β-Si$_3$N$_4$, O in an interstitial position, lowest-energy configuration for each charge state
functional: DD-r2SCAN
remark: not checked against measurements
P$_{min}$ (q = 0), lowest principal value of the elastic dipole tensor P$_{ij}$ (P > 0 for expansion): -1.6 eV
intermediate principal elastic dipole component, charge 0 (sign convention: positive = expansive): 5.9 eV
elastic dipole tensor, max. principal value (q = 0, > 0 for expansion): 8.2 eV

diamond cubic Si [Fd-3m], substitutional Ga complexed with substitutional Al, lowest-energy configuration for each charge state
functional: DFT (r2SCAN)
lowest of the three principal elastic dipole components, charge -1, Fermi level pinned to the VBM (positive = lattice dilation): 0.3 eV
intermediate principal double-force moment of the defect (elastic dipole, positive = expansive), charge -1, Fermi level at the top of the valence band: 7.5 eV
largest principal value of the elastic dipole tensor in charge state -1 with the Fermi level at the VBM (positive for lattice expansion): 7.5 eV

4H-SiC, Rh atom occupying a Si lattice site, lowest-energy configuration for each charge state
functional: hybrid DFT (HSE06)
remark: not checked against measurements
P$_{min}$ (q = 0), lowest principal value of the elastic dipole tensor P$_{ij}$ (P > 0 for expansion): 4.5 eV
intermediate principal elastic dipole component, charge 0 (sign convention: positive = expansive): 4.5 eV
elastic dipole tensor, max. principal value (q = 0, > 0 for expansion): 12.8 eV

α-quartz SiO$_2$, As in an interstitial position, in the lowest-energy configuration along its migration path
functional: DFT (PBEsol)
remark: a rival form or path lies close; depends on the cell's size; not checked against measurements
lowest of the three principal elastic dipole components, charge -1, Fermi level pinned to the VBM (positive = lattice dilation): 0.6 eV
intermediate principal double-force moment of the defect (elastic dipole, positive = expansive), charge -1, Fermi level at the top of the valence band: 9.6 eV
largest principal value of the elastic dipole tensor in charge state -1 with the Fermi level at the VBM (positive for lattice expansion): 13.4 eV

wurtzite AlN [P63mc], O on N's site next to a vacancy of N, in its lowest form at each charge
functional: hybrid DFT (HSE06)
remark: not checked against measurements
lowest of the three principal elastic dipole components, charge +1, Fermi level pinned to the VBM (positive = lattice dilation): -7.9 eV
intermediate principal double-force moment of the defect (elastic dipole, positive = expansive), charge +1, Fermi level at the top of the valence band: -4.7 eV
largest principal value of the elastic dipole tensor in charge state +1 with the Fermi level at the VBM (positive for lattice expansion): 7.1 eV

polar orthorhombic HfO$_2$ [Pca2$_1$], O vacancy complexed with a Ti atom occupying a Hf lattice site, lowest-energy configuration for each charge state
functional: DFT (r2SCAN)
remark: the supercell may bias an open shell's anisotropy; not checked against measurements
lowest of the three principal elastic dipole components, charge +1, Fermi level pinned to the VBM (positive = lattice dilation): -10.7 eV
intermediate principal double-force moment of the defect (elastic dipole, positive = expansive), charge +1, Fermi level at the top of the valence band: -5.1 eV
largest principal value of the elastic dipole tensor in charge state +1 with the Fermi level at the VBM (positive for lattice expansion): 1.3 eV

wurtzite GaN, Ca in an interstitial position, in the lowest-energy configuration along its migration path
functional: DFT (PBEsol)
remark: not checked against measurements
lowest of the three principal elastic dipole components, charge +2, Fermi level pinned to the VBM (positive = lattice dilation): 16.2 eV
intermediate principal double-force moment of the defect (elastic dipole, positive = expansive), charge +2, Fermi level at the top of the valence band: 27.3 eV
largest principal value of the elastic dipole tensor in charge state +2 with the Fermi level at the VBM (positive for lattice expansion): 27.3 eV

C [Fd-3m], Cl on C's site, in its lowest form at each charge
functional: DFT (r2SCAN)
lowest of the three principal elastic dipole components, charge -1, Fermi level pinned to the VBM (positive = lattice dilation): 21.8 eV
intermediate principal double-force moment of the defect (elastic dipole, positive = expansive), charge -1, Fermi level at the top of the valence band: 22.8 eV
largest principal value of the elastic dipole tensor in charge state -1 with the Fermi level at the VBM (positive for lattice expansion): 62.2 eV

corundum (Al$_2$O$_3$), Li atom occupying an Al lattice site, lowest-energy configuration for each charge state
functional: HSEsol
remark: the supercell may bias an open shell's anisotropy; not checked against measurements
lowest of the three principal elastic dipole components, charge -1, Fermi level pinned to the VBM (positive = lattice dilation): -0.1 eV
intermediate principal double-force moment of the defect (elastic dipole, positive = expansive), charge -1, Fermi level at the top of the valence band: 9.0 eV
largest principal value of the elastic dipole tensor in charge state -1 with the Fermi level at the VBM (positive for lattice expansion): 9.8 eV

InGaZnO4 [P2/m], N on O's site next to N on O's site, with its cations ordered, in its lowest form at each charge
functional: DD-r2SCAN
remark: the supercell may bias an open shell's anisotropy; not checked against measurements
lowest of the three principal elastic dipole components, charge +1, Fermi level pinned to the VBM (positive = lattice dilation): -5.8 eV
intermediate principal double-force moment of the defect (elastic dipole, positive = expansive), charge +1, Fermi level at the top of the valence band: -1.0 eV
largest principal value of the elastic dipole tensor in charge state +1 with the Fermi level at the VBM (positive for lattice expansion): 17.4 eV

cubic ZrN, N vacancy complexed with a P atom occupying a N lattice site, in the lowest-energy configuration along its migration path
functional: DFT (r2SCAN)
remark: not checked against measurements
minimum principal component of the elastic dipole tensor (positive = expansive): 17.4 eV
intermediate eigenvalue of the elastic dipole tensor (positive for lattice expansion): 21.1 eV
largest eigenvalue of the defect force-dipole tensor (positive when the defect expands the lattice): 21.1 eV

ordered Hf$_{0.5}$Zr$_{0.5}$O$_2$ [Pc], F in an interstitial position, atomically ordered alloy, minimum-energy site along the migration pathway
functional: DFT (r2SCAN)
remark: a rival form or path lies close; not checked against measurements
lowest of the three principal elastic dipole components, charge -1, Fermi level pinned to the VBM (positive = lattice dilation): 2.3 eV
intermediate principal double-force moment of the defect (elastic dipole, positive = expansive), charge -1, Fermi level at the top of the valence band: 7.4 eV
largest principal value of the elastic dipole tensor in charge state -1 with the Fermi level at the VBM (positive for lattice expansion): 14.6 eV

β-Ga$_2$O$_3$ [C2/m], Re atom occupying a Ga lattice site, lowest-energy configuration for each charge state
functional: DFT (r2SCAN)
remark: the supercell may bias an open shell's anisotropy; not checked against measurements
lowest of the three principal elastic dipole components, charge +3, Fermi level pinned to the VBM (positive = lattice dilation): 2.1 eV
intermediate principal double-force moment of the defect (elastic dipole, positive = expansive), charge +3, Fermi level at the top of the valence band: 9.1 eV
largest principal value of the elastic dipole tensor in charge state +3 with the Fermi level at the VBM (positive for lattice expansion): 9.6 eV

cubic CaF$_2$, H in an interstitial position, in the lowest-energy configuration along its migration path
functional: hybrid DFT (HSE06)
remark: not checked against measurements
lowest of the three principal elastic dipole components, charge +1, Fermi level pinned to the VBM (positive = lattice dilation): 1.2 eV
intermediate principal double-force moment of the defect (elastic dipole, positive = expansive), charge +1, Fermi level at the top of the valence band: 2.1 eV
largest principal value of the elastic dipole tensor in charge state +1 with the Fermi level at the VBM (positive for lattice expansion): 7.5 eV

wurtzite ZnO [P63mc], Na on Zn's site next to a vacancy of O, in its lowest form at each charge
functional: hybrid DFT (HSE06)
remark: not checked against measurements
lowest of the three principal elastic dipole components, charge +1, Fermi level pinned to the VBM (positive = lattice dilation): 10.6 eV
intermediate principal double-force moment of the defect (elastic dipole, positive = expansive), charge +1, Fermi level at the top of the valence band: 13.2 eV
largest principal value of the elastic dipole tensor in charge state +1 with the Fermi level at the VBM (positive for lattice expansion): 13.9 eV

cubic BAs, H in an interstitial position, in the lowest-energy configuration along its migration path
functional: DFT (PBEsol)
remark: not checked against measurements
lowest of the three principal elastic dipole components, charge +1, Fermi level pinned to the VBM (positive = lattice dilation): 4.2 eV
intermediate principal double-force moment of the defect (elastic dipole, positive = expansive), charge +1, Fermi level at the top of the valence band: 4.2 eV
largest principal value of the elastic dipole tensor in charge state +1 with the Fermi level at the VBM (positive for lattice expansion): 11.3 eV

sinoite (Si$_2$N$_2$O), C atom occupying a N lattice site, lowest-energy configuration for each charge state
functional: DFT (r2SCAN)
remark: not checked against measurements
lowest of the three principal elastic dipole components, charge -1, Fermi level pinned to the VBM (positive = lattice dilation): 3.2 eV
intermediate principal double-force moment of the defect (elastic dipole, positive = expansive), charge -1, Fermi level at the top of the valence band: 7.5 eV
largest principal value of the elastic dipole tensor in charge state -1 with the Fermi level at the VBM (positive for lattice expansion): 9.1 eV